Compound  Space group  Case  Method  Remark  Result
CaBe2Ge2-type SrPt2As2  -  r2SCAN structure  r²SCAN + Boltzmann transport with a constant relaxation time  this method missed its lab check on Hall coefficients for a constant mean free path; so anisotropic that a polycrystal's value can lie far from the mean  ordinary weak-field Hall coefficient at 295 K (negative if electron-like) (field along a) 6.90 ×10⁻¹⁰ m³/C; ordinary weak-field Hall coefficient at 295 K (negative if electron-like) (field along c) -2.43 ×10⁻¹⁰ m³/C; ordinary weak-field Hall coefficient at 295 K (negative if electron-like) (averaged over directions) 3.79 ×10⁻¹⁰ m³/C
gas-phase DEA pathway from CoCl(OH) to the fragment anion OH⁻ and its neutral counterpart CoCl  -  -  B2GP-PLYP-D3(BJ)//ωB97X-D3(BJ)  not checked against measurements; spin-contaminated; an electronic state is unsure  thermochemical threshold energy at 0 K 2.79 eV
B2 AuZn  Pm-3m  -  HSE06  not checked against measurements; the lattice has imaginary phonons at 295 K in one or more functionals  product ρλ of resistivity and mean free path (constant mean free path) 8.32 ×10⁻¹⁶ Ω m²
hybrid organosilica glass (SiCOH) with CH2 substituted for one in four bridging oxygens (simulation cell Si32C16O48H32)  -  reaction Si-O + H2 → Si-H + H-O of one molecule with one Si-O bond, at one 1.62 Å bond picked as typical, with the attacked Si bonded to 3 O and 1 C, and the leaving O to 2 Si at an angle of 138° to the bond, with the molecule beside it, before it reacts  r²SCAN+rVV10  the glass is a bond-switching model  Bader charge of the attacked Si 3.15 e; Bader charge of the leaving O -1.64 e; Bader charge of the molecule's attacking H -0.01 e; Bader charge of the transferred H 0.01 e